derived from HSE06 and from an estimate of the branch point (r2SCAN+rVV10) run on chalcopyrite MgSiAs₂ [I4̄2d] finished: shifted charge neutrality level (CNL) above the VBM = 0.701 eV